{"compound": "monoclinic TaS₅", "space_group": "P2₁/m", "system": "hole-type charge carriers", "method": "r2SCAN+SOC", "remark": "The undoped crystal's own electrons and holes change the coefficient by 10 μV/K or more up to 10²¹ per cm³ at 300 K, up to 10²¹ at 600 K and up to 10²¹ at 900 K, and the second set's often at heavier doping and lower temperature too. Those values, of which some even have their sign reversed, hang on the overlap, and on giving electrons and holes the same relaxation time. r2SCAN can close a real gap. HSE06 gives these bands no gap", "absolute Seebeck coefficient S(T = 600 K) at doping level N = 1e+18 cm⁻³ [μV K⁻¹]": -11, "absolute Seebeck coefficient S(T = 600 K) at doping level N = 1e+19 cm⁻³ [μV K⁻¹]": -11, "absolute Seebeck coefficient S(T = 600 K) at doping level N = 1e+20 cm⁻³ [μV K⁻¹]": -12, "absolute Seebeck coefficient S(T = 600 K) at doping level N = 1e+21 cm⁻³ [μV K⁻¹]": -15}
{"compound": "tetragonal Al₂GeSe", "space_group": "I4̄2d", "system": "hole-type charge carriers", "method": "HSE06+SOC", "absolute Seebeck coefficient S(T = 600 K) at doping level N = 1e+18 cm⁻³ [μV K⁻¹]": 711, "absolute Seebeck coefficient S(T = 600 K) at doping level N = 1e+19 cm⁻³ [μV K⁻¹]": 513, "absolute Seebeck coefficient S(T = 600 K) at doping level N = 1e+20 cm⁻³ [μV K⁻¹]": 317, "absolute Seebeck coefficient S(T = 600 K) at doping level N = 1e+21 cm⁻³ [μV K⁻¹]": 135}
{"compound": "orthorhombic ZrGeTe₃Se", "space_group": "Cmc2₁", "system": "hole-type charge carriers", "method": "r2SCAN+SOC", "remark": "The undoped crystal's own electrons and holes change the coefficient by 10 μV/K or more up to 10¹⁸ per cm³ at 600 K and up to 10¹⁹ at 900 K, and the second set's often at heavier doping and lower temperature too. Those values hang on the gap, and on giving electrons and holes the same relaxation time. r2SCAN usually makes a gap too narrow. HSE06 gives these bands a gap of 0.84 eV", "absolute Seebeck coefficient S(T = 600 K) at doping level N = 1e+18 cm⁻³ [μV K⁻¹]": 446, "absolute Seebeck coefficient S(T = 600 K) at doping level N = 1e+19 cm⁻³ [μV K⁻¹]": 336, "absolute Seebeck coefficient S(T = 600 K) at doping level N = 1e+20 cm⁻³ [μV K⁻¹]": 168, "absolute Seebeck coefficient S(T = 600 K) at doping level N = 1e+21 cm⁻³ [μV K⁻¹]": 65}
{"compound": "K2NiF4-type TiSr₂O₄", "system": "hole-type charge carriers", "method": "HSE06+SOC", "absolute Seebeck coefficient S(T = 600 K) at doping level N = 1e+18 cm⁻³ [μV K⁻¹]": 774, "absolute Seebeck coefficient S(T = 600 K) at doping level N = 1e+19 cm⁻³ [μV K⁻¹]": 576, "absolute Seebeck coefficient S(T = 600 K) at doping level N = 1e+20 cm⁻³ [μV K⁻¹]": 380, "absolute Seebeck coefficient S(T = 600 K) at doping level N = 1e+21 cm⁻³ [μV K⁻¹]": 200}
{"compound": "Tl2Se3", "space_group": "C2/c", "system": "electrons", "method": "r2SCAN+SOC", "remark": "The undoped crystal's own electrons and holes change the coefficient by 10 μV/K or more up to 10¹⁸ per cm³ at 900 K, and the second set's often at heavier doping and lower temperature too. Those values hang on the gap, and on giving electrons and holes the same relaxation time. r2SCAN usually makes a gap too narrow. HSE06 gives these bands a gap of 0.97 eV", "absolute Seebeck coefficient S(T = 600 K) at doping level N = 1e+18 cm⁻³ [μV K⁻¹]": -524, "absolute Seebeck coefficient S(T = 600 K) at doping level N = 1e+19 cm⁻³ [μV K⁻¹]": -333, "absolute Seebeck coefficient S(T = 600 K) at doping level N = 1e+20 cm⁻³ [μV K⁻¹]": -175, "absolute Seebeck coefficient S(T = 600 K) at doping level N = 1e+21 cm⁻³ [μV K⁻¹]": -74}
{"compound": "double perovskite BiYBa₂O₆", "space_group": "Fm3̄m", "system": "electrons in the conduction band", "method": "HSE06+SOC", "absolute Seebeck coefficient S(T = 600 K) at doping level N = 1e+18 cm⁻³ [μV K⁻¹]": -606, "absolute Seebeck coefficient S(T = 600 K) at doping level N = 1e+19 cm⁻³ [μV K⁻¹]": -408, "absolute Seebeck coefficient S(T = 600 K) at doping level N = 1e+20 cm⁻³ [μV K⁻¹]": -218, "absolute Seebeck coefficient S(T = 600 K) at doping level N = 1e+21 cm⁻³ [μV K⁻¹]": -73}
{"compound": "monoclinic GaZnAgS₃", "space_group": "Cm", "system": "electrons in the conduction band", "method": "HSE06+SOC", "absolute Seebeck coefficient S(T = 600 K) at doping level N = 1e+18 cm⁻³ [μV K⁻¹]": -381, "absolute Seebeck coefficient S(T = 600 K) at doping level N = 1e+19 cm⁻³ [μV K⁻¹]": -194, "absolute Seebeck coefficient S(T = 600 K) at doping level N = 1e+20 cm⁻³ [μV K⁻¹]": -63}
{"compound": "type-II clathrate Ge", "space_group": "Fd-3m", "system": "electrons", "method": "HSE06", "absolute Seebeck coefficient S(T = 600 K) at doping level N = 1e+18 cm⁻³ [μV K⁻¹]": -493, "absolute Seebeck coefficient S(T = 600 K) at doping level N = 1e+19 cm⁻³ [μV K⁻¹]": -298, "absolute Seebeck coefficient S(T = 600 K) at doping level N = 1e+20 cm⁻³ [μV K⁻¹]": -124}
{"compound": "monoclinic Al₂Sr₂SiO₇", "space_group": "P2₁", "system": "hole-type charge carriers", "method": "HSE06+SOC", "remark": "The holes are so heavy that they may hop rather than move in bands, which the calculation assumes", "absolute Seebeck coefficient S(T = 600 K) at doping level N = 1e+18 cm⁻³ [μV K⁻¹]": 781, "absolute Seebeck coefficient S(T = 600 K) at doping level N = 1e+19 cm⁻³ [μV K⁻¹]": 582, "absolute Seebeck coefficient S(T = 600 K) at doping level N = 1e+20 cm⁻³ [μV K⁻¹]": 384, "absolute Seebeck coefficient S(T = 600 K) at doping level N = 1e+21 cm⁻³ [μV K⁻¹]": 186}
{"compound": "Y2Ge2O7", "space_group": "P43212", "system": "electrons", "method": "HSE06+SOC", "absolute Seebeck coefficient S(T = 600 K) at doping level N = 1e+18 cm⁻³ [μV K⁻¹]": -484, "absolute Seebeck coefficient S(T = 600 K) at doping level N = 1e+19 cm⁻³ [μV K⁻¹]": -289, "absolute Seebeck coefficient S(T = 600 K) at doping level N = 1e+20 cm⁻³ [μV K⁻¹]": -119}
{"compound": "monoclinic Ge₂P₂S₆", "space_group": "Pc", "system": "electrons in the conduction band", "method": "HSE06+SOC", "absolute Seebeck coefficient S(T = 600 K) at doping level N = 1e+18 cm⁻³ [μV K⁻¹]": -614, "absolute Seebeck coefficient S(T = 600 K) at doping level N = 1e+19 cm⁻³ [μV K⁻¹]": -416, "absolute Seebeck coefficient S(T = 600 K) at doping level N = 1e+20 cm⁻³ [μV K⁻¹]": -223, "absolute Seebeck coefficient S(T = 600 K) at doping level N = 1e+21 cm⁻³ [μV K⁻¹]": -67}
{"compound": "L-Ta₃LiO₈", "system": "electrons in the conduction band", "method": "r2SCAN+SOC", "absolute Seebeck coefficient S(T = 600 K) at doping level N = 1e+18 cm⁻³ [μV K⁻¹]": -750, "absolute Seebeck coefficient S(T = 600 K) at doping level N = 1e+19 cm⁻³ [μV K⁻¹]": -552, "absolute Seebeck coefficient S(T = 600 K) at doping level N = 1e+20 cm⁻³ [μV K⁻¹]": -354, "absolute Seebeck coefficient S(T = 600 K) at doping level N = 1e+21 cm⁻³ [μV K⁻¹]": -163}
{"compound": "rhombohedral SmNa₃Br₆", "space_group": "R3̄", "system": "hole-type charge carriers", "method": "HSE06", "absolute Seebeck coefficient S(T = 600 K) at doping level N = 1e+18 cm⁻³ [μV K⁻¹]": 809, "absolute Seebeck coefficient S(T = 600 K) at doping level N = 1e+19 cm⁻³ [μV K⁻¹]": 611, "absolute Seebeck coefficient S(T = 600 K) at doping level N = 1e+20 cm⁻³ [μV K⁻¹]": 412, "absolute Seebeck coefficient S(T = 600 K) at doping level N = 1e+21 cm⁻³ [μV K⁻¹]": 217}
{"compound": "orthorhombic Cu₂SO₄", "space_group": "Fddd", "system": "hole-type charge carriers", "method": "r2SCAN+SOC", "absolute Seebeck coefficient S(T = 600 K) at doping level N = 1e+18 cm⁻³ [μV K⁻¹]": 805, "absolute Seebeck coefficient S(T = 600 K) at doping level N = 1e+19 cm⁻³ [μV K⁻¹]": 607, "absolute Seebeck coefficient S(T = 600 K) at doping level N = 1e+20 cm⁻³ [μV K⁻¹]": 408, "absolute Seebeck coefficient S(T = 600 K) at doping level N = 1e+21 cm⁻³ [μV K⁻¹]": 211}
{"compound": "tetragonal GaLa₅Se₈", "space_group": "I4̄", "system": "hole-type charge carriers", "method": "HSE06+SOC", "absolute Seebeck coefficient S(T = 600 K) at doping level N = 1e+18 cm⁻³ [μV K⁻¹]": 626, "absolute Seebeck coefficient S(T = 600 K) at doping level N = 1e+19 cm⁻³ [μV K⁻¹]": 428, "absolute Seebeck coefficient S(T = 600 K) at doping level N = 1e+20 cm⁻³ [μV K⁻¹]": 234, "absolute Seebeck coefficient S(T = 600 K) at doping level N = 1e+21 cm⁻³ [μV K⁻¹]": 65}
{"compound": "monoclinic CdCu₂GeTe₂Se₂", "space_group": "C2", "system": "hole-type charge carriers", "method": "r2SCAN+SOC", "remark": "The undoped crystal's own electrons and holes change the coefficient by 10 μV/K or more up to 10¹⁸ per cm³ at 300 K, up to 10¹⁹ at 600 K and up to 10²⁰ at 900 K, and the second set's often at heavier doping and lower temperature too. Those values, of which some even have their sign reversed, hang on the gap, and on giving electrons and holes the same relaxation time. r2SCAN usually makes a gap too narrow. HSE06 gives these bands a gap of 0.69 eV", "absolute Seebeck coefficient S(T = 600 K) at doping level N = 1e+18 cm⁻³ [μV K⁻¹]": -92, "absolute Seebeck coefficient S(T = 600 K) at doping level N = 1e+19 cm⁻³ [μV K⁻¹]": 210, "absolute Seebeck coefficient S(T = 600 K) at doping level N = 1e+20 cm⁻³ [μV K⁻¹]": 194, "absolute Seebeck coefficient S(T = 600 K) at doping level N = 1e+21 cm⁻³ [μV K⁻¹]": 93}
{"compound": "NdRh3C", "space_group": "Pm-3m", "system": "holes", "method": "HSE06", "absolute Seebeck coefficient S(T = 600 K) at doping level N = 1e+18 cm⁻³ [μV K⁻¹]": -8, "absolute Seebeck coefficient S(T = 600 K) at doping level N = 1e+19 cm⁻³ [μV K⁻¹]": -8, "absolute Seebeck coefficient S(T = 600 K) at doping level N = 1e+20 cm⁻³ [μV K⁻¹]": -8, "absolute Seebeck coefficient S(T = 600 K) at doping level N = 1e+21 cm⁻³ [μV K⁻¹]": 2}
{"compound": "tetragonal Bi₂Ba₅O₂", "space_group": "P4/mmm", "system": "hole-type charge carriers", "method": "HSE06+SOC", "absolute Seebeck coefficient S(T = 600 K) at doping level N = 1e+18 cm⁻³ [μV K⁻¹]": 93, "absolute Seebeck coefficient S(T = 600 K) at doping level N = 1e+19 cm⁻³ [μV K⁻¹]": 189, "absolute Seebeck coefficient S(T = 600 K) at doping level N = 1e+20 cm⁻³ [μV K⁻¹]": 94}
{"compound": "tetragonal MgCa₂SbN", "space_group": "P4/mmm", "system": "electrons in the conduction band", "method": "HSE06+SOC", "absolute Seebeck coefficient S(T = 600 K) at doping level N = 1e+18 cm⁻³ [μV K⁻¹]": 11, "absolute Seebeck coefficient S(T = 600 K) at doping level N = 1e+19 cm⁻³ [μV K⁻¹]": -76, "absolute Seebeck coefficient S(T = 600 K) at doping level N = 1e+20 cm⁻³ [μV K⁻¹]": -59}
{"compound": "tetragonal TiZrPb₂O₆", "space_group": "P4mm", "system": "electrons in the conduction band", "method": "r2SCAN+SOC", "absolute Seebeck coefficient S(T = 600 K) at doping level N = 1e+18 cm⁻³ [μV K⁻¹]": -597, "absolute Seebeck coefficient S(T = 600 K) at doping level N = 1e+19 cm⁻³ [μV K⁻¹]": -404, "absolute Seebeck coefficient S(T = 600 K) at doping level N = 1e+20 cm⁻³ [μV K⁻¹]": -242, "absolute Seebeck coefficient S(T = 600 K) at doping level N = 1e+21 cm⁻³ [μV K⁻¹]": -108}
{"compound": "trigonal Li₄P₂S₆", "space_group": "P3̄m1", "system": "electrons in the conduction band", "method": "r2SCAN+SOC", "absolute Seebeck coefficient S(T = 600 K) at doping level N = 1e+18 cm⁻³ [μV K⁻¹]": -666, "absolute Seebeck coefficient S(T = 600 K) at doping level N = 1e+19 cm⁻³ [μV K⁻¹]": -468, "absolute Seebeck coefficient S(T = 600 K) at doping level N = 1e+20 cm⁻³ [μV K⁻¹]": -275, "absolute Seebeck coefficient S(T = 600 K) at doping level N = 1e+21 cm⁻³ [μV K⁻¹]": -107}
{"compound": "Ru2As3P", "space_group": "Pm", "system": "holes", "method": "r2SCAN+SOC", "remark": "The undoped crystal's own electrons and holes change the coefficient by 10 μV/K or more up to 10¹⁸ per cm³ at 600 K and up to 10²⁰ at 900 K, and the second set's often at heavier doping and lower temperature too. Those values hang on the gap, and on giving electrons and holes the same relaxation time. r2SCAN usually makes a gap too narrow. HSE06 gives these bands a gap of 0.84 eV", "absolute Seebeck coefficient S(T = 600 K) at doping level N = 1e+18 cm⁻³ [μV K⁻¹]": 350, "absolute Seebeck coefficient S(T = 600 K) at doping level N = 1e+19 cm⁻³ [μV K⁻¹]": 417, "absolute Seebeck coefficient S(T = 600 K) at doping level N = 1e+20 cm⁻³ [μV K⁻¹]": 252, "absolute Seebeck coefficient S(T = 600 K) at doping level N = 1e+21 cm⁻³ [μV K⁻¹]": 135}
{"compound": "trigonal V₂LuK₃O₈", "space_group": "P3̄m1", "system": "electrons in the conduction band", "method": "r2SCAN+SOC", "absolute Seebeck coefficient S(T = 600 K) at doping level N = 1e+18 cm⁻³ [μV K⁻¹]": -721, "absolute Seebeck coefficient S(T = 600 K) at doping level N = 1e+19 cm⁻³ [μV K⁻¹]": -523, "absolute Seebeck coefficient S(T = 600 K) at doping level N = 1e+20 cm⁻³ [μV K⁻¹]": -328, "absolute Seebeck coefficient S(T = 600 K) at doping level N = 1e+21 cm⁻³ [μV K⁻¹]": -152}
{"compound": "Ni3Ti-type Pd₃Hf", "system": "hole-type charge carriers", "method": "r2SCAN+SOC", "remark": "The undoped crystal's own electrons and holes change the coefficient by 10 μV/K or more up to 10²¹ per cm³ at 300 K, up to 10²¹ at 600 K and up to 10²¹ at 900 K, and the second set's often at heavier doping and lower temperature too. Those values hang on the overlap, and on giving electrons and holes the same relaxation time. HSE06 gives these bands no gap", "absolute Seebeck coefficient S(T = 600 K) at doping level N = 1e+18 cm⁻³ [μV K⁻¹]": 4, "absolute Seebeck coefficient S(T = 600 K) at doping level N = 1e+19 cm⁻³ [μV K⁻¹]": 4, "absolute Seebeck coefficient S(T = 600 K) at doping level N = 1e+20 cm⁻³ [μV K⁻¹]": 4, "absolute Seebeck coefficient S(T = 600 K) at doping level N = 1e+21 cm⁻³ [μV K⁻¹]": 5}